Computed values

crystal, system, method, remark, result
non-crystalline Si3N4 with surface concentrations [NH2] = 4.3 nm⁻² and [NH] = 4.3 nm⁻², "etch step (*N)SiF3 + HF(g) → *NH + SiF4(g) (HF breaking the last Si-N back bond, with a neighbouring group of the surface as the proton's relay; once the site has reacted with 2 HF; the site also has a dative bond to *NH2), reactant geometry at Si: r(Si–F) = 1.61, 1.61, 1.63 Å and r(Si–N) = 1.73, 2.15 Å, scissile bond 1.73 Å, A_cell = 1.16 nm²", HSE06-D3(BJ)//r²SCAN+rVV10 with a ωB97M-V cluster correction, "r2SCAN+rVV10 missed its lab check on barriers; a barrierless path may exist; a lower path may exist; its edge-sharing tetrahedra may be unusually reactive; one patch of a glass that a learned potential made; one site of one small amorphous model; the saddle covers only part of the step; the surface is metastable, as it has a lower form", activation barrier (from the adsorbed state) 2.53 eV; transition-state energy (relative to the separated reactants) 1.69 eV; reverse barrier (from an intermediate) 2.91 eV
2×1-reconstructed Ge(100) with SH and H sharing each dimer and no alternation of the SH side along the row, "reaction S-H* + TiCl4 → S-TiCl3* + HCl (first ligand exchange), slab model with a 1.28 nm² lateral cell", HSE06-D3(BJ)//r²SCAN+rVV10 with a ωB97M-V cluster correction, r2SCAN+rVV10 missed its lab check on barriers, "activation barrier (from the adsorbed state) 0.98 eV; transition-state energy (relative to the separated reactants) 0.37 eV; reverse barrier (from the adsorbed products) 0.20 eV; overall barrier (largest rise from any state to a later one, desorption included) 0.98 eV"
"Si(100)-(2×1), with one F on each dimer atom", "etch step (*Si)2(*SiF)SiF → the surface without it + SiF2(g) (SiF2 leaving, with its neighbour's F; biaxially strained by -2%), 1.14 nm² cell", HSE06-D3(BJ)//r²SCAN+rVV10, r2SCAN+rVV10 missed its lab check on barriers; for the first to leave a perfect terrace; the products lie above the transition state; the saddle covers only part of the step, "activation barrier 2.12 eV; overall barrier (largest rise from any state to a later one, desorption included) 4.58 eV"
hydroxylated rutile SnO2(110) with 4.7 terminal OH and 4.7 bridging OH per nm², "reaction O-GaEt2* + H2O → O-GaEt(OH)* + C2H6 (co-reactant's ligand exchange; following O-H* + GaEt3 → O-GaEt2* + C2H6; the grafted Ga is bonded to one O and one OH of the surface), slab model with a 1.29 nm² lateral cell", rev-vdW-DF2//r²SCAN+rVV10, r2SCAN+rVV10 missed its lab check on barriers; sensitive to the slab's thickness, activation barrier (from the adsorbed state) 1.28 eV; transition-state energy (relative to the separated reactants) 0.57 eV; reverse barrier (from an intermediate) 2.00 eV
OH-covered SiO2 (101) surface (α-cristobalite model) with 4.9 (Si-O)3Si-OH groups per nm², "etch step (*NH)3SiF + HF(g) + HF(g) → (*NH)2SiF2 + *NH2 + HF(g) (HF breaking the Si-N back bond, with a second HF as the proton's relay; NH in place of three of the site's O neighbours), periodic surface cell, 1.63 nm² in area", ωB97M-V//r²SCAN+rVV10 with a CCSD(T) cluster correction, r2SCAN+rVV10 missed its lab check on barriers; a higher saddle may lie on the way; the saddle covers only a later part of the step, activation barrier (from the adsorbed state) 0.44 eV; transition-state energy (relative to the separated reactants) -0.40 eV
LiF surface with (100) orientation, "ligand transfer F* + Zn(acac)2 → acac* + ZnF(acac), which hands acac to a top Li atom (originally bonded to 5 F), periodic surface cell, 1.18 nm² in area", HSE06-D3(BJ)//r²SCAN+rVV10, r2SCAN+rVV10 missed its lab check on barriers; a higher saddle may lie on the way; crowded by its periodic images; no saddle was found; the ligand ends on another atom, "activation barrier (from the adsorbed state) 2.92 eV; overall barrier (largest rise from any state to a later one, desorption included) 2.92 eV"
LaCl3 surface with (10-10) orientation, "ligand transfer Cl* + Hhfac → hfac* + HCl, which hands hfac to a top La atom (originally bonded to 8 Cl), periodic surface cell, 1.96 nm² in area", r²SCAN+rVV10, this method missed its lab check on barriers, "activation barrier (from the adsorbed state) 0.62 eV; transition-state energy (relative to the separated reactants) -0.35 eV; reverse barrier (from the adsorbed products) 0.08 eV; overall barrier (largest rise from any state to a later one, desorption included) 0.78 eV"
hydroxylated anatase TiO2(001) with 4.7 terminal OH/nm², "reaction O-H* + O-Ti(OEt)3* → (O)2Ti(OEt)2* + EtOH (later ligand exchange; following O-H* + Ti(OEt)4 → O-Ti(OEt)3* + EtOH; the grafted Ti is bonded to one O and one OH of the surface), slab model with a 1.28 nm² lateral cell", rev-vdW-DF2//r²SCAN+rVV10, r2SCAN+rVV10 missed its lab check on barriers; a higher saddle may lie on the way; a lower path may exist, "activation barrier 0.66 eV; reverse barrier (from the adsorbed products) 0.38 eV; overall barrier (largest rise from any state to a later one, desorption included) 0.84 eV"
"amorphous-phase Al2O3 with a clean, unfunctionalized surface", "etch step COF2(g) → COF (on 1 Al and 1 O) + F (on 1 Al), with the surface's O-Al parted (COF2 breaking its C-F bond), simulation box with 1.11 nm² in-plane area", HSE06-D3(BJ)//r²SCAN+rVV10, not checked against measurements; one patch of a glass that a learned potential made; the path starts from an adduct; the saddle covers only a later part of the step, activation barrier (from the adsorbed state) 0.10 eV; transition-state energy (relative to the separated reactants) -1.57 eV
unmodified (-111) face of monoclinic-phase HfO2, "ligand transfer O* + Htfac → O-H* + tfac* (tfac = trifluoroacetylacetonate), which hands tfac to a top Hf atom (originally bonded to 6 O), periodic surface cell, 1.31 nm² in area", r²SCAN+rVV10, not checked against measurements; no saddle was found; the barrier from the intact adsorbed state is unknown, activation barrier (from the start of the path) 0.00 eV
otherwise clean AlN(10-10), "reaction Ga(CH3)2* → GaCH3* + CH3* (decomposition of an adsorbed fragment; the group's CH3 moves to a surface Al atom that is three or more bonds from its site, and its Ga atom bonds to a surface N atom that is two bonds from its site) at two bonded surface atoms (Al-H and N-Ga(CH3)2), 1.23 nm² cell", r²SCAN+rVV10, this method missed its lab check on barriers, activation barrier 0.23 eV; reverse barrier 0.26 eV
bare Au(111), "etch step CF4(g) → CF3 (on 1 Au) + F (on 3 Au) (CF4 breaking its C-F bond), 1.16 nm² cell", r²SCAN+rVV10, not checked against measurements, activation barrier (from the adsorbed state) 2.66 eV; transition-state energy (relative to the separated reactants) 2.42 eV; reverse barrier 1.37 eV; overall barrier (largest rise from any state to a later one) 2.66 eV
"hydroxylated bixbyite In2O3(111), with 3.4 bridging OH per nm²", "reaction O-H* + ZrCp(NMe2)3 → O-Zr(C5H5)(NMe2)2* + HNMe2 (first ligand exchange), 1.78 nm² cell", HSE06-D3(BJ)//r²SCAN+rVV10, r2SCAN+rVV10 missed its lab check on barriers; a barrierless path may exist, activation barrier (from the adsorbed state) 0.07 eV; transition-state energy (relative to the separated reactants) -1.69 eV; reverse barrier (from the adsorbed products) 0.19 eV
clean wurtzite ZnO(10-10) surface, "reaction SiH(NMe2)3 → SiH(NMe2)2* + NMe2* (dissociative adsorption), slab model with a 1.34 nm² lateral cell", RPBE//r²SCAN+rVV10, r2SCAN+rVV10 missed its lab check on barriers; a lower path may exist; crowded by its periodic images; the saddle may be that of another motion, activation barrier (from the adsorbed state) 0.12 eV; transition-state energy (relative to the separated reactants) 0.16 eV; reverse barrier 0.05 eV; overall barrier (largest rise from any state to a later one) 0.16 eV
H-terminated diamond(100)-(2×1) with one H per dimer atom, "etch step Cl2(g) → 2 Cl (near the surface, with no covalent bond to it), with none of the surface's bonds parted (the first reaction of Cl2 near the C-C dimer bond of (*C)2(*CH)CH), periodic surface cell, 1.01 nm² in area", HSE06-D3(BJ)//r²SCAN+rVV10, r2SCAN+rVV10 missed its lab check on barriers; a spin crossing wasn't calculated; another bond may react more easily; its electronic state is in doubt, activation barrier (from the adsorbed state) 1.85 eV; transition-state energy (relative to the separated reactants) 1.63 eV; reverse barrier 0.21 eV; overall barrier (largest rise from any state to a later one) 1.85 eV
bare InN(11-20), "reaction NH3(g) → NH2* + H* (dissociative adsorption; NH2 goes to the In atom and H to the N atom) at two bonded surface atoms (bare In and bare N), slab model with a 1.40 nm² lateral cell", r²SCAN+rVV10, this method missed its lab check on barriers, activation barrier (from the adsorbed state) 1.21 eV; transition-state energy (relative to the separated reactants) -0.35 eV; reverse barrier 1.03 eV
"(001)-(2×1) surface of Si, clean away from the reaction site", "reaction SiH2Cl* → SiH2* + Cl* (decomposition of an adsorbed fragment; the group's Cl moves to a surface Si atom that is three or more bonds from its site, and its Si atom bonds to a surface Si atom that is two bonds from its site) at the two atoms of one dimer (Si-SiH2Cl and Ge-Cl), slab model with a 2.36 nm² lateral cell", HSE06-D3(BJ)//r²SCAN+rVV10, "r2SCAN+rVV10 missed its lab check on barriers; a state with two lone dangling bonds may have a lower, spin-polarized form; the reference surface relaxed to a lower form", activation barrier 0.55 eV; reverse barrier 1.02 eV
α-AlF3(01-12) with one added AlF3 unit, "ligand transfer F* + SOCl2 → Cl* + SOFCl, which hands Cl to the added Al atom (originally bonded to 5 F), 1.92 nm² cell", rev-vdW-DF2//r²SCAN+rVV10, r2SCAN+rVV10 missed its lab check on barriers; a lower path may exist; the barrier may be largely the molecule's release from another site, activation barrier (from the adsorbed state) 2.52 eV; transition-state energy (relative to the separated reactants) 1.28 eV; reverse barrier (from the adsorbed products) 1.93 eV
clean GaAs(111)A-2×2, "reaction PH2C(CH3)3(g) → PHC(CH3)3* + H* (dissociative adsorption; PHC(CH3)3 goes to the Ga atom and H to the As atom) at two bonded surface atoms (bare Ga and bare As), 1.66 nm² cell", r²SCAN+rVV10, this method missed its lab check on barriers, activation barrier (from the adsorbed state) 1.37 eV; transition-state energy (relative to the separated reactants) 0.43 eV; reverse barrier 0.86 eV
"H/GaN(0001), with the reaction site excluded from the H coverage", "reaction GeH4(g) + NH2* → NH(GeH3)* + H2(g) (exchange with a surface group; the two bonds swap partners) at a surface Ga atom, 75% H coverage of the top-layer atoms, H bonded to a neighbouring Ga, lateral cell area 1.05 nm²", r²SCAN+rVV10, not checked against measurements; the surface rearranged as it relaxed, activation barrier (from an intermediate) 1.35 eV; transition-state energy (relative to the separated reactants) -0.02 eV; reverse barrier (from an intermediate) 1.17 eV
otherwise clean InAs(110), "reaction PH3(g) + CH3* → PH2* + CH4(g) (exchange with a surface group; the molecule's H atom bonds to the surface group's C atom, and the rest of the molecule stays on the surface) at a surface In atom, a neighbouring As bears H, 1.57 nm² cell", HSE06-D3(BJ)//r²SCAN+rVV10, not checked against measurements, activation barrier (from the adsorbed state) 1.08 eV; transition-state energy (relative to the separated reactants) 0.19 eV; reverse barrier (from the adsorbed products) 1.45 eV